Computed values

crystal & space group & case & functional & remark & formation enthalpy [eV] \\
\hline
Hf3SnSe2S6 & - & neutral antisite Se on the S sublattice (next to 2 Hf and 1 Sn) in a sheet, 36 atoms per supercell, pure elements as reference & PET-OMat-S (machine-learned potential) & - & 0.25 \\
Pt3NiAl4 & R3 & neutral Ni vacancy, biaxially strained by -0.5% in the (0001) plane ({111} in cubic notation), cell of 32 atoms, elemental reference states & r2SCAN & doubtful: it includes the strain energy of another functional's geometry & 1.08 \\
TeSe5 & P1 & neutral Se vacancy (site 1 of 5), Se-rich limit, 30-atom supercell & LDA & doubtful: it includes the strain energy of another functional's geometry & 1.10 \\
HfSnS4 & P3m1 & neutral S vacancy (site 3 of 4), 24 atoms per supercell, pure elements as reference & LDA & doubtful: it includes the strain energy of another functional's geometry & 4.44 \\
ordered CuCl0.5Br0.5 & P213 & neutral Cu vacancy (next to 1 Br, 3 Cl and 1 Cu), 32 atoms per supercell, pure elements as reference & LDA & - & -0.53 \\
AgCrS2 & R3m & neutral Ag vacancy, 28-atom cell, from the pure elements & rev-vdW-DF2 & doubtful: it includes the strain energy of another functional's geometry & 0.29 \\
gamma-GaSe & R3m & neutral Se vacancy (site 2 of 2), Se-rich limit, 52-atom supercell & r2SCAN+D4 & doubtful: it includes the strain energy of another functional's geometry & 3.21 \\
T2-MgAl2C2 & - & neutral Al vacancy, 30 atoms per supercell, pure elements as reference & PBEsol & - & 4.86 \\
Li2PtSb & F-43m & neutral antisite Li on the Pt sublattice, 32 atoms per supercell, pure elements as reference & optB88-vdW & doubtful: it includes the strain energy of another functional's geometry & 0.31 \\
NbSiC2 & P3m1 & neutral Nb vacancy (site 1 of 3), 48 atoms per supercell, pure elements as reference & PET-MAD-S 1.6 (machine-learned potential) & - & 4.63 \\
Zn2SiO4 phase II & - & neutral Si self-interstitial, 28 atoms per supercell, pure elements as reference & PBEsol & - & 4.02 \\
NaH2As3O9 & P-1 & neutral As vacancy (site 1 of 3), 30-atom cell, from the pure elements & PBEsol & - & 8.05 \\
SnGe6Si & P3m1 & neutral Ge-on-Sn antisite, 32-atom cell, from the pure elements & PBE & doubtful: it includes the strain energy of another functional's geometry & -0.63 \\
Al3PAs2 & P3m1 & neutral P vacancy (site 1 of 2), 36 atoms per supercell, pure elements as reference & LDA & - & 4.19 \\
Mg2SnSiAs4 & C2 & neutral Sn vacancy, -3% biaxial (110) strain, 32-atom supercell, elemental reference states & PBEsol & - & 3.39 \\
Ni2Si & Fm-3m & neutral Si self-interstitial, Ni-rich limit, 24-atom supercell & r2SCAN & - & 1.12 \\